Relaxed structures from a DFT study of Zn on Ga's site next to interstitial Be in GaN (P63mc)

They can include metastable forms and reference structures, such as a clean host or a free molecule. Learned potentials proposed many of the starting structures, and made any amorphous part.

A periodic cell (BeGa77N78Zn, charge +1), relaxed in HSE06:
157
Lattice="11.1469 -2.7582 5.178 -1.5924 -8.2745 10.356 6.3697 -5.5163 -10.356" pbc="T T T"
N 7.946 -6.433 -8.407
Ga 6.352 -7.355 -7.775
N 6.352 -7.354 -5.831
N 9.548 -7.356 -5.824
N 12.755 -7.352 -5.837
N 4.782 -4.592 -5.812
Ga 11.154 -6.42 -5.254
Ga 6.361 -9.185 -5.186
Ga 4.768 -6.431 -5.181
Ga 7.942 -6.428 -5.183
Be 11.066 -8.232 -3.38
N 9.71 -9.171 -3.262
N 11.202 -6.588 -3.259
N 7.838 -6.369 -3.27
N 6.399 -9.18 -3.233
N 15.886 -9.182 -3.227
N 12.569 -9.098 -3.235
N 4.737 -6.432 -3.232
N 3.182 -3.675 -3.201
N 6.349 -3.657 -3.225
Ga 4.796 -10.107 -2.596
Ga 7.999 -10.076 -2.602
Ga 14.307 -10.102 -2.593
Ga 6.333 -7.334 -2.594
Ga 15.97 -7.346 -2.582
Ga 4.774 -4.597 -2.582
Ga 7.929 -4.584 -2.589
Ga 11.136 -10.31 -2.481
Ga 12.903 -7.251 -2.482
Zn 9.324 -7.226 -2.416
N 7.986 -10.1 -0.656
N 14.308 -10.103 -0.654
N 6.381 -12.864 -0.645
N 4.789 -10.107 -0.644
N 11.147 -10.141 -0.586
N 3.181 -7.355 -0.633
N 6.368 -7.349 -0.636
N 12.761 -7.345 -0.586
N 4.776 -4.598 -0.63
N 7.959 -4.599 -0.631
N 11.151 -4.624 -0.649
N 3.181 -1.838 -0.63
N 9.548 -7.352 -0.493
Ga 11.152 -11.988 0.039
Ga 14.329 -11.952 -0.002
Ga 4.79 -11.945 -0.01
Ga 7.97 -11.943 -0.009
Ga 3.197 -9.191 -0.003
Ga 6.381 -9.186 -0.008
Ga 9.553 -9.188 0.042
Ga 12.736 -9.195 0.03
Ga 4.774 -6.439 -0.001
Ga 7.946 -6.429 0.046
Ga 11.14 -6.439 0.044
Ga 14.36 -6.421 0.042
Ga 3.182 -3.679 -0.001
Ga 6.37 -3.679 -0.002
Ga 9.557 -3.692 -0.005
Ga 1.592 -0.911 -0.003
N 4.797 -11.945 1.942
N 7.97 -11.949 1.944
N 14.342 -11.949 1.949
N 3.198 -9.184 1.95
N 6.379 -9.194 1.947
N 9.55 -14.711 1.956
N 11.156 -11.963 1.976
N 9.555 -9.204 1.987
N 12.725 -9.195 1.968
N 1.581 -6.448 1.959
N 4.776 -6.44 1.951
N 7.95 -6.428 1.992
N 11.155 -6.429 1.989
N 3.176 -3.683 1.955
N 6.372 -3.677 1.953
N 9.56 -3.68 1.952
Ga 6.381 -12.867 2.581
Ga 9.553 -12.87 2.583
Ga 12.756 -12.876 2.593
Ga 4.788 -10.108 2.586
Ga 7.961 -10.117 2.601
Ga 11.143 -10.121 2.61
Ga 14.317 -10.114 2.597
Ga 6.365 -7.36 2.596
Ga 9.553 -7.355 2.596
Ga 12.738 -7.356 2.609
Ga 3.185 -7.35 2.587
Ga 1.577 -4.604 2.574
Ga 4.778 -4.603 2.562
Ga 7.966 -4.591 2.59
Ga 11.152 -4.588 2.6
Ga 3.171 -1.839 2.572
Ga 6.378 -1.835 2.562
N 14.343 -15.626 4.535
N 6.371 -12.866 4.528
N 9.556 -12.866 4.542
N 12.749 -12.871 4.544
N 1.597 -10.114 4.544
N 4.778 -10.112 4.539
N 3.183 -7.355 4.541
N 6.368 -7.365 4.549
N 1.579 -4.603 4.535
N 4.781 -4.61 4.52
N 7.962 -10.121 4.551
N 11.146 -10.12 4.559
N 9.551 -7.357 4.553
N 12.737 -7.359 4.557
N 7.965 -4.594 4.555
N 11.145 -4.591 4.551
Ga 3.169 -3.698 5.099
Ga 6.375 -3.68 5.104
Ga 12.757 -14.706 5.162
Ga 7.955 -11.958 5.179
Ga 11.155 -11.956 5.181
Ga 4.784 -11.949 5.181
Ga 3.189 -9.194 5.178
Ga 6.371 -9.205 5.182
Ga 9.552 -9.197 5.182
Ga 12.737 -9.198 5.185
Ga 4.778 -6.45 5.165
Ga 1.59 -6.443 5.173
Ga 7.958 -6.443 5.173
Ga 11.143 -6.434 5.176
Ga 9.559 -3.667 5.175
N 12.808 -14.681 7.121
N 7.97 -11.995 7.131
N 11.134 -11.988 7.136
N 3.175 -9.202 7.13
N 6.381 -9.225 7.134
N 9.547 -9.196 7.136
N 4.788 -6.515 7.123
N 1.616 -6.405 7.128
N 7.937 -6.414 7.131
N 11.133 -6.434 7.129
Ga 9.546 -12.929 7.76
Ga 12.764 -12.842 7.772
Ga 1.585 -10.112 7.776
Ga 4.769 -10.111 7.773
Ga 7.973 -10.145 7.768
Ga 11.135 -10.129 7.767
Ga 3.168 -7.385 7.772
Ga 6.389 -7.403 7.775
Ga 9.545 -7.352 7.765
Ga 0.011 -7.339 7.76
N 4.777 -10.111 9.725
N 7.97 -10.127 9.719
N 11.146 -10.12 9.719
N 3.189 -7.358 9.722
N 6.374 -7.365 9.723
N 9.549 -7.353 9.716
Ga 11.145 -11.959 10.353
Ga 3.181 -9.199 10.358
Ga 6.379 -9.207 10.354
Ga 9.555 -9.195 10.351
N 11.149 -11.941 12.307
N 6.381 -9.194 12.304
N 9.564 -9.186 12.302
Ga 7.975 -10.113 12.936

A periodic cell (BeGa77N78Zn, charge +1), relaxed in DD-r2SCAN (18.4% exact exchange):
157
Lattice="11.0986 -2.7462 5.1569 -1.5855 -8.2385 10.3138 6.342 -5.4924 -10.3138" pbc="T T T"
N 7.91 -6.404 -8.375
Ga 6.322 -7.322 -7.745
N 6.323 -7.321 -5.809
N 9.506 -7.323 -5.802
N 12.697 -7.319 -5.814
N 4.76 -4.571 -5.79
Ga 6.331 -9.144 -5.167
Ga 4.746 -6.403 -5.161
Ga 7.906 -6.399 -5.164
Ga 11.104 -6.389 -5.233
Be 11.016 -8.195 -3.366
N 7.801 -6.339 -3.259
N 6.37 -9.139 -3.222
N 9.663 -9.131 -3.25
N 12.516 -9.06 -3.223
N 15.815 -9.141 -3.216
N 11.151 -6.555 -3.247
N 4.715 -6.403 -3.221
N 3.166 -3.658 -3.19
N 6.32 -3.64 -3.214
Ga 4.774 -10.062 -2.587
Ga 14.241 -10.056 -2.584
Ga 7.964 -10.031 -2.593
Ga 6.303 -7.302 -2.585
Ga 15.9 -7.313 -2.573
Ga 4.752 -4.576 -2.573
Ga 7.893 -4.562 -2.58
Ga 11.086 -10.266 -2.473
Ga 12.846 -7.218 -2.473
Zn 9.28 -7.193 -2.408
N 7.95 -10.055 -0.655
N 14.244 -10.058 -0.654
N 6.351 -12.807 -0.644
N 4.767 -10.062 -0.643
N 11.097 -10.096 -0.586
N 3.166 -7.322 -0.632
N 6.338 -7.316 -0.635
N 12.704 -7.312 -0.586
N 4.754 -4.577 -0.629
N 7.923 -4.578 -0.631
N 11.102 -4.603 -0.648
N 3.166 -1.829 -0.629
N 9.505 -7.319 -0.494
Ga 4.767 -11.892 -0.012
Ga 7.933 -11.89 -0.011
Ga 11.102 -11.935 0.038
Ga 14.266 -11.898 -0.004
Ga 3.182 -9.151 -0.004
Ga 12.68 -9.154 0.029
Ga 6.352 -9.146 -0.01
Ga 9.51 -9.148 0.04
Ga 4.752 -6.41 -0.002
Ga 7.91 -6.4 0.044
Ga 11.091 -6.411 0.042
Ga 14.296 -6.392 0.041
Ga 3.167 -3.662 -0.002
Ga 6.341 -3.662 -0.004
Ga 9.514 -3.675 -0.006
Ga 1.583 -0.906 -0.004
N 9.507 -14.646 1.946
N 4.775 -11.892 1.932
N 7.934 -11.896 1.934
N 14.278 -11.896 1.939
N 6.35 -9.153 1.937
N 3.183 -9.143 1.94
N 1.573 -6.419 1.949
N 4.754 -6.411 1.941
N 3.161 -3.666 1.946
N 6.342 -3.659 1.943
N 9.517 -3.663 1.942
N 11.106 -11.91 1.966
N 9.512 -9.163 1.977
N 12.668 -9.154 1.958
N 7.914 -6.4 1.982
N 11.105 -6.4 1.979
Ga 6.352 -12.81 2.569
Ga 9.51 -12.813 2.571
Ga 12.699 -12.819 2.581
Ga 4.766 -10.063 2.573
Ga 7.925 -10.072 2.588
Ga 11.093 -10.076 2.598
Ga 14.253 -10.069 2.585
Ga 3.17 -7.317 2.575
Ga 6.336 -7.327 2.584
Ga 9.51 -7.322 2.584
Ga 12.682 -7.323 2.597
Ga 1.568 -4.583 2.561
Ga 4.755 -4.582 2.551
Ga 7.931 -4.57 2.577
Ga 11.103 -4.567 2.588
Ga 3.155 -1.83 2.56
Ga 6.349 -1.825 2.551
N 14.279 -15.557 4.514
N 6.342 -12.809 4.507
N 9.513 -12.808 4.521
N 12.692 -12.814 4.524
N 1.588 -10.069 4.523
N 4.756 -10.067 4.518
N 7.926 -10.076 4.531
N 11.096 -10.075 4.538
N 3.168 -7.322 4.52
N 6.339 -7.332 4.528
N 9.508 -7.324 4.532
N 12.68 -7.326 4.537
N 1.569 -4.582 4.514
N 4.759 -4.589 4.5
N 7.93 -4.573 4.534
N 11.096 -4.57 4.531
Ga 12.7 -14.641 5.139
Ga 4.756 -6.421 5.142
Ga 3.151 -3.682 5.077
Ga 6.347 -3.664 5.082
Ga 4.762 -11.896 5.158
Ga 7.919 -11.905 5.156
Ga 11.106 -11.903 5.158
Ga 3.174 -9.153 5.155
Ga 6.341 -9.164 5.159
Ga 9.509 -9.156 5.159
Ga 12.681 -9.157 5.163
Ga 1.581 -6.414 5.15
Ga 7.923 -6.414 5.15
Ga 11.093 -6.406 5.154
Ga 9.517 -3.65 5.152
N 12.752 -14.616 7.089
N 7.934 -11.941 7.1
N 11.084 -11.935 7.105
N 3.16 -9.161 7.099
N 6.352 -9.184 7.103
N 9.504 -9.155 7.105
N 4.766 -6.486 7.092
N 1.607 -6.376 7.097
N 7.901 -6.385 7.1
N 11.083 -6.405 7.097
Ga 9.503 -12.873 7.727
Ga 12.707 -12.785 7.739
Ga 1.576 -10.067 7.743
Ga 4.747 -10.066 7.74
Ga 7.937 -10.1 7.735
Ga 11.085 -10.084 7.734
Ga 3.153 -7.352 7.739
Ga 6.36 -7.371 7.742
Ga 0.009 -7.306 7.726
Ga 9.502 -7.319 7.732
N 4.754 -10.067 9.684
N 7.933 -10.083 9.677
N 11.096 -10.076 9.678
N 3.174 -7.325 9.681
N 6.344 -7.332 9.682
N 9.506 -7.32 9.675
Ga 11.095 -11.906 10.309
Ga 3.166 -9.158 10.314
Ga 6.35 -9.166 10.31
Ga 9.512 -9.154 10.307
N 11.099 -11.888 12.255
N 6.352 -9.154 12.252
N 9.521 -9.145 12.25
Ga 7.939 -10.068 12.882

A periodic cell (BeGa77N78Zn, charge +1), relaxed in r2SCAN:
157
Lattice="11.1433 -2.7573 5.1844 -1.5919 -8.2718 10.3687 6.3676 -5.5145 -10.3687" pbc="T T T"
N 7.942 -6.43 -8.42
Ga 6.348 -7.352 -7.785
N 6.349 -7.35 -5.84
N 9.544 -7.352 -5.834
N 12.749 -7.348 -5.846
N 4.779 -4.59 -5.822
Ga 11.149 -6.416 -5.259
Ga 6.357 -9.181 -5.193
Ga 4.765 -6.429 -5.188
Ga 7.939 -6.425 -5.191
Be 11.056 -8.226 -3.378
N 9.7 -9.167 -3.267
N 11.194 -6.581 -3.264
N 7.836 -6.367 -3.277
N 6.395 -9.176 -3.24
N 15.879 -9.178 -3.234
N 12.565 -9.095 -3.241
N 4.734 -6.429 -3.239
N 3.179 -3.673 -3.208
N 6.346 -3.655 -3.232
Ga 4.793 -10.102 -2.6
Ga 7.996 -10.07 -2.606
Ga 14.298 -10.096 -2.597
Ga 6.33 -7.332 -2.598
Ga 15.964 -7.343 -2.586
Ga 4.771 -4.594 -2.586
Ga 7.926 -4.581 -2.593
Ga 11.131 -10.309 -2.485
Ga 12.9 -7.245 -2.485
Zn 9.314 -7.22 -2.416
N 7.981 -10.096 -0.659
N 14.302 -10.099 -0.657
N 11.146 -4.621 -0.652
N 6.377 -12.859 -0.648
N 4.786 -10.103 -0.647
N 11.142 -10.137 -0.59
N 3.178 -7.352 -0.637
N 6.364 -7.346 -0.64
N 12.756 -7.341 -0.589
N 4.773 -4.595 -0.634
N 7.955 -4.597 -0.636
N 3.178 -1.836 -0.634
N 9.544 -7.349 -0.5
Ga 11.147 -11.984 0.039
Ga 4.787 -11.94 -0.011
Ga 7.965 -11.939 -0.01
Ga 14.323 -11.947 -0.003
Ga 3.194 -9.187 -0.004
Ga 6.377 -9.183 -0.009
Ga 9.548 -9.185 0.041
Ga 12.731 -9.192 0.029
Ga 4.771 -6.436 -0.002
Ga 7.943 -6.426 0.045
Ga 11.136 -6.436 0.043
Ga 14.354 -6.417 0.041
Ga 3.179 -3.677 -0.001
Ga 6.366 -3.677 -0.003
Ga 9.552 -3.69 -0.005
Ga 1.589 -0.91 -0.003
N 4.794 -11.94 1.942
N 7.967 -11.944 1.943
N 14.336 -11.944 1.948
N 3.196 -9.18 1.949
N 6.376 -9.19 1.947
N 9.545 -14.706 1.955
N 11.151 -11.958 1.975
N 9.551 -9.2 1.985
N 12.719 -9.191 1.967
N 1.579 -6.445 1.958
N 4.773 -6.437 1.95
N 7.946 -6.426 1.991
N 11.149 -6.426 1.987
N 3.173 -3.681 1.954
N 6.368 -3.674 1.952
N 9.555 -3.678 1.951
Ga 6.378 -12.862 2.584
Ga 9.549 -12.865 2.586
Ga 12.751 -12.871 2.595
Ga 4.785 -10.104 2.588
Ga 7.957 -10.112 2.603
Ga 11.138 -10.117 2.612
Ga 14.311 -10.109 2.599
Ga 6.361 -7.357 2.599
Ga 9.548 -7.351 2.599
Ga 12.733 -7.353 2.611
Ga 3.182 -7.346 2.59
Ga 1.575 -4.602 2.576
Ga 4.774 -4.601 2.565
Ga 7.962 -4.588 2.592
Ga 11.147 -4.586 2.602
Ga 3.168 -1.837 2.574
Ga 6.374 -1.833 2.565
N 14.337 -15.62 4.537
N 6.368 -12.861 4.53
N 9.552 -12.86 4.544
N 12.743 -12.865 4.547
N 1.595 -10.109 4.547
N 4.775 -10.108 4.541
N 3.181 -7.352 4.543
N 1.576 -4.6 4.537
N 4.778 -4.608 4.523
N 7.958 -10.117 4.554
N 11.141 -10.116 4.561
N 6.365 -7.361 4.551
N 9.546 -7.353 4.555
N 12.731 -7.356 4.559
N 7.961 -4.592 4.557
N 11.14 -4.588 4.554
Ga 3.165 -3.697 5.106
Ga 6.372 -3.679 5.112
Ga 12.751 -14.7 5.167
Ga 7.951 -11.953 5.185
Ga 11.15 -11.951 5.187
Ga 4.782 -11.944 5.187
Ga 3.187 -9.19 5.184
Ga 6.367 -9.201 5.187
Ga 9.548 -9.193 5.188
Ga 12.732 -9.194 5.191
Ga 1.588 -6.44 5.179
Ga 4.775 -6.447 5.17
Ga 7.954 -6.44 5.179
Ga 11.138 -6.431 5.182
Ga 9.555 -3.665 5.181
N 12.805 -14.673 7.125
N 7.966 -11.989 7.137
N 11.129 -11.983 7.142
N 3.172 -9.198 7.136
N 6.377 -9.222 7.14
N 9.542 -9.192 7.141
N 4.785 -6.514 7.128
N 1.613 -6.401 7.134
N 7.933 -6.411 7.136
N 11.128 -6.431 7.134
Ga 9.541 -12.925 7.77
Ga 12.758 -12.836 7.781
Ga 1.582 -10.108 7.785
Ga 4.766 -10.107 7.782
Ga 7.969 -10.141 7.777
Ga 11.129 -10.124 7.776
Ga 3.165 -7.382 7.781
Ga 6.386 -7.401 7.784
Ga 0.009 -7.335 7.769
Ga 9.541 -7.348 7.774
N 4.774 -10.107 9.734
N 7.966 -10.123 9.728
N 11.141 -10.116 9.728
N 3.187 -7.355 9.731
N 6.37 -7.362 9.732
N 9.545 -7.349 9.726
Ga 11.14 -11.954 10.365
Ga 3.179 -9.195 10.37
Ga 6.375 -9.204 10.366
Ga 9.55 -9.191 10.363
N 11.144 -11.936 12.319
N 6.377 -9.191 12.317
N 9.559 -9.182 12.315
Ga 7.971 -10.108 12.951
